First-principles data

ordered W₀.₅Mo₀.₅S₂ (space group R3m), substitutional Sb on the S site (site 4 of 4), 1 in 16
functional: PBE+D3(BJ)
ΔE_sub: 2.46 eV

Ge₂BiSbTe₅ (space group Cm)
functional: GGA-PBEsol
cell volume per atom: 30.6 A^3/atom